Computed values

[GFN1-xTB (tight binding)] BeTe [F-43m], +1.2% biaxial strain in the (110) plane: strain energy = 3.793 meV per atom, average of the two in-plane principal stresses (tension taken as positive) = 2.332 GPa
[EAM (force field)] B2 CoAl [Pm-3m], +1% uniaxial strain along [001]: strain energy = 0.662 meV per atom, σ (uniaxial, tension positive) = 1.957 GPa
[r2SCAN+rVV10] LiZnP [F-43m], -2.25% uniaxial strain along [111]: strain energy = 3.646 meV per atom, σ (uniaxial, tension positive) = -3.400 GPa
[LAK] fluorite-type SrCl2 [Fm-3m], +3% biaxial strain in the (001) plane: strain energy = 12.32 meV per atom, average of the two in-plane principal stresses (tension taken as positive) = 2.398 GPa
[GGA-PBE] t-ZrO2, +1% uniaxial strain along [110]: strain energy = 1.322 meV per atom, σ (uniaxial, tension positive) = 3.871 GPa
[AM05] InAlPAs [P3m1, trigonal], +1.5% biaxial strain in the (0001) plane: strain energy = 4.817 meV per atom, average of the two in-plane principal stresses (tension taken as positive) = 2.121 GPa
[GGA-PBE] GaSb, -2% biaxial strain in the (001) plane: strain energy = 6.064 meV per atom, average of the two in-plane principal stresses (tension taken as positive) = -1.671 GPa
[BLYP] BaAlGeH [P3m1, trigonal], +1% biaxial strain in the (0001) plane: strain energy = 1.562 meV per atom, average of the two in-plane principal stresses (tension taken as positive) = 1.091 GPa
[GGA-PBE] Cs2TiCl6 [Fm-3m], +1.6% biaxial strain in the (001) plane: strain energy = 0.700 meV per atom, average of the two in-plane principal stresses (tension taken as positive) = 0.203 GPa
[PET-MAD-S 1.6 (machine-learned potential)] fluorite-type LaH2 [Fm-3m], -1.5% biaxial strain in the (001) plane: strain energy = 2.036 meV per atom, average of the two in-plane principal stresses (tension taken as positive) = -1.390 GPa
[revPBE+D3(BJ)] ZnSiN2 [R3m, rhombohedral], -1.5% biaxial strain in the (0001) plane: strain energy = 6.114 meV per atom, average of the two in-plane principal stresses (tension taken as positive) = -6.119 GPa
[vdW-DF-cx] beta-SiC, +4.5% uniaxial strain along [111]: strain energy = 32.84 meV per atom, σ (uniaxial, tension positive) = 21.36 GPa
[GFN1-xTB (tight binding)] GaN, -2% uniaxial strain along [0001]: strain energy = 3.011 meV per atom, σ (uniaxial, tension positive) = -3.726 GPa
[GGA-PBEsol] rock-salt PbTe [Fm-3m], +0.75% biaxial strain in the (001) plane: strain energy = 1.464 meV per atom, average of the two in-plane principal stresses (tension taken as positive) = 0.930 GPa
[LDA] BN [P-6m2], -1% biaxial strain in the (0001) plane: strain energy = 6.302 meV per atom, average of the two in-plane principal stresses (tension taken as positive) = -11.95 GPa
[PET-MAD-S 1.6+D3(BJ) (machine-learned potential)] GaBP2 [R3m, rhombohedral], +3% biaxial strain in the (0001) plane, other dimensions held: strain energy = 21.45 meV per atom, average of the two in-plane principal stresses (tension taken as positive) = 6.948 GPa